First-principles data

Formula & Symmetry & Case & Theory & Remark & Result \\
\hline
ScCo2Al & Pmma & - & r2SCAN + SOC & - & magnetic anisotropy constant K 1.15 MJ/m³; E_MCA 0.22 meV per magnetic atom; anisotropy field B_a 5.2 T; dimensionless magnetic hardness (κ) 2.17; BH_max limit 61 kJ/m³ \\
MgIrB & P-6m2, no. 187 & - & r2SCAN & - & Ir quadrupolar coupling magnitude 196 MHz; highest nuclear quadrupole resonance frequency of iridium 97.8 MHz \\
Ir2AgZn9 & P4/mmm, no. 123 & Mössbauer signal from 193Ir nuclei & r2SCAN & - & QS(Ir) -0.19 mm/s \\
Li10AuN3 & P-6m2, no. 187 & - & r2SCAN & - & principal EFG component V_zz at the Au site 2.16 ×10²¹ V/m²; EFG asymmetry (Au) 0.00; Au quadrupolar coupling magnitude 28.6 MHz; highest nuclear quadrupole resonance frequency of gold 14.3 MHz \\
Na3Ag3W2O6F6 & R-3, no. 148 & antisite O on the F sublattice (O(F)), in equilibrium with the competing phases the host would decompose into & r2SCAN with HSE06 band edges & further charges may be stable & defect formation energy at mid-gap 0.44 eV \\
La2Mg4CoPd & Amm2, no. 38 & - & r2SCAN + SOC & - & magnetic anisotropy constant K 0.051 MJ/m³; E_MCA 0.061 meV per magnetic atom \\
KIr2F11 & I4/mcm & - & r2SCAN & - & principal EFG component V_zz at the Ir site 1.67 ×10²¹ V/m²; EFG asymmetry (Ir) 0.25 \\
La2HfIr4Ge3 & P-4m2 & - & r2SCAN & - & principal EFG component V_zz at the Hf site 8.40 ×10²¹ V/m² \\
ferroelectric LiNbO3 & - & antisite Nb on the Li sublattice (Nb(Li)) & r2SCAN with HSE06 band edges & further charges may be stable & emission linewidth at 300 K for hole capture by the +3 charge state 0.61 eV \\
MgPt2In & P4/mmm & - & r2SCAN & - & lowest plasmon energy ħω_pl 13.67 eV \\
HfZr3Ir2 & Pmc21 & - & r2SCAN & - & EFG asymmetry (Hf) 0.41 \\
ThOs4As12 & Im-3 & at 600 K & r2SCAN & - & phonon frequency below which 50% of the heat is carried for a grain size of 100 nm 79 cm-1; phonon frequency below which 90% of the heat is carried for a grain size of 100 nm 196 cm-1 \\